Computed values

Q: What does HSE06 give for S on P's site in zinc-blende InP [F-43m] (charge +1)?
A: The nearest-neighbor S–In distance (4 In atoms) is 2.65 angstrom and the S–In bond-stretching force constant (4 nearest In neighbours) is 2.4 eV/Å².

Task: estimate the B2GP-PLYP-D3(BJ)//ωB97X-D3(BJ) result for gaseous SiH2(nPr) (name: dihydrido(propyl)silicon) (remark: not checked against measurements).
Answer: vertical IE 7.91 eV, AIE 6.91 eV, EA_vert 0.57 eV and anion vertical detachment energy 1.60 eV

Task: estimate the LAK on r2SCAN geometries result for an O atom (bonded to 2 In and 2 Zn; 3.45 Å from the defect) at interstitial H (charge +1; as a hydroxyl; nearest metals In at 2.5 Å, In at 2.7 Å, In at 2.7 Å, Zn at 2.8 Å and Zn at 3.0 Å) in amorphous In-Ga-Zn-O (In:Ga:Zn = 5:1:6) (remark: such values missed their lab check; a learned potential made the glass).
Answer: ¹⁷O quadrupole coupling C_Q (eQV_zz/h) 1.86 MHz

Q: What does RPBE//rev-vdW-DF2 give for AlH3(N(CH3)3) adsorbed on Al-terminated Al3Ta(110) precovered with 3.6 N(CH3)2 per nm² (1.4 nm² cell) (remark: the same calculation in rev-vdW-DF2 missed its lab check on clean surfaces; an adsorbed state may be short-lived; it binds differently on the clean surface)?
A: The change in adsorption energy relative to the clean surface (positive = weaker binding) is 1.09 eV.

Q: What does DD-PBE0 on HSE06 geometries give for the nitrogen–nitrogen complex (N_O–N_O) in α-quartz SiO2 [P3221] (charge -1, spin 1/2, about C1 symmetry, nucleus: O with 2 Si at 1.60 to 1.63 Å, 2.68 Å from the atom with the most spin) (remark: HSE06, which gave the structure, may spread the hole too far)?
A: The ¹⁷O hyperfine coupling (Axx + Ayy + Azz)/3 is -12.6 MHz, the b(¹⁷O) in A∥ = a + 2b is -3.64 MHz, the ¹⁷O CQ is -5.38 MHz and the spin density integrated over the atom's Voronoi cell is 0.020 electrons.

Q: What does HSE06-D3(BJ) on r2SCAN+rVV10 geometries give for a 6-layer stack of InSe in AbbA BccB CaaC AbbA BccB CaaC stacking (sites lettered from the bottom, anions in capitals) (remark: not checked against measurements; rough at this method's coarser settings)?
A: The out-of-plane potential difference (top minus bottom, in vacuum) is 4.9 mV and the P_2D (out of plane, positive upward) is 0.043 pC/m.

Task: estimate the LAK on r2SCAN geometries result for an O atom (bonded to 1 In and 2 Ga at 1.84 to 2.12 Å) (the lower in coupling of 2 such) in amorphous In-Ga-Zn oxide (In:Ga:Zn = 2:2:1) (defect-free, quenched sample 4) (remark: such values missed their lab check; a learned potential made the glass).
Answer: ¹⁷O quadrupole coupling C_Q (eQV_zz/h) 5.15 MHz

Task: estimate the LC-ωPBE-D3(BJ)/SMD//B3LYP-D4 result for the reaction of H2O with Hf(OH)3(NH2) in water to give NH3 and Hf(OH)4 (undissociated molecules at 1 mol/L in pure water, no explicit solvent) (remark: checked against only a few measurements).
Answer: ΔG_rxn at 25 °C -79.6 kJ mol⁻¹

Q: What does r2SCAN+rVV10 give for wurtzite GaN with Zn on 12.5% of the cation sites and Hf on 12.5% of the cation sites (stress-free, one quasi-random Ga36Zn6Hf6N48 cell)?
A: The average Born effective charge of N perpendicular to the c axis is -2.70 e and the mean Born dynamical charge of N along [0001] or [001] (c axis) is -2.88 e.

Q: What does PBEsol on HSE06 geometries give for the ruthenium interstitial in monoclinic HfO2 (charge +1, spin 1/2, about Ci symmetry, nucleus: Ru with 4 O at 2.06 to 2.07 Å and 2 Hf at 2.52 Å, part of the defect and with the most spin) (remark: not checked against measurements)?
A: The ¹⁰¹Ru nuclear quadrupole coupling constant e²qQ/h is 159 MHz.

Q: What does r2SCAN give for Al [Fm-3m] (in compression along [110], other stresses relaxed) (remark: past the peak, where the crystal may have given way; past the first instability in r2SCAN)?
A: The compressive true stress σ_true at 25.5% compressive strain is 117.4 GPa.

Task: estimate the HSE06 ΔSCF result for a Ga atom (bonded to 6 O at 1.94 to 2.08 Å; 7.0 Å into the β-Ga2O3 from the interface) in a stack of a-Al2O3/(-201) β-Ga2O3 heterostructure (remark: atoms' shifts narrowly missed their lab check; one small model of the interface; the glass has partly ordered).
Answer: shift in the gallium 2p binding energy from its average in the interior of the beta-Ga2O3 -0.04 eV